Simulation summary

TlPb2TaSe5 (space group I4/mcm); r²SCAN; calculated bandgap energy: 0.47 eV
Cs2MoICl5 (space group C2); r²SCAN+U+rVV10; calculated bandgap energy: 1.00 eV
V2MoO6 (space group P21/c); r²SCAN+U; calculated bandgap energy: 0.11 eV
NiFe2TiO6 (space group R3); HSE06; calculated bandgap energy: 3.07 eV
Mg2NbN3 (space group Cc); DD-r²SCANH with spin-orbit coupling; calculated bandgap energy: 2.68 eV
GdRhF6 (space group R-3); r²SCAN+rVV10; calculated bandgap energy: 2.53 eV
TiMoH4 (space group R-3m); HSE06; calculated bandgap energy: 0.00 eV
V4BeGeC2 (space group P-6m2); r²SCAN; calculated bandgap energy: 0.00 eV
rubidium hexafluorotantalate (space group Fm-3m); G0W0 with spin-orbit coupling; calculated bandgap energy: 11.83 eV
aluminium oxyhydroxide (space group P212121); r²SCAN; calculated bandgap energy: 7.01 eV
CsMgScF6 (space group Imma); r²SCAN; calculated bandgap energy: 6.88 eV
SrCaPb (space group Pnma); HSE06; calculated bandgap energy: 0.63 eV
CsRb2As (space group Fm-3m); HSE06; calculated bandgap energy: 1.28 eV
PbPdF4 (space group I4/mcm); PBE; calculated bandgap energy: 0.99 eV
wurtzite AlN (space group P63mc); r²SCANh; calculated bandgap energy: 5.67 eV; vs measured: band gap = 6.2 eV (wurtzite, 298 K)
sodium chromate (space group Fd-3m); PBE; calculated bandgap energy: 2.66 eV
CsRbF2 (space group R-3m); DD-r²SCANH with spin-orbit coupling; calculated bandgap energy: 10.60 eV
AlSi3C4H (space group P-3m1); HSE06; calculated bandgap energy: 3.23 eV
LiTlF4 (space group I41/a); HSE06; calculated bandgap energy: 4.75 eV
half-Heusler LuPtBi; HSE06; calculated bandgap energy: 0.00 eV
Na3AlF6 (space group R3); r²SCAN; calculated bandgap energy: 7.81 eV
lanthanum arsenate (space group I41/amd); r²SCAN; calculated bandgap energy: 4.86 eV
lithium hydroxide chloride (space group Cmcm); HSE06; calculated bandgap energy: 7.08 eV
thallium difluorophosphate (space group P-1), start: r²SCAN; GW (G0W0 from r²SCAN); calculated bandgap energy: 7.25 eV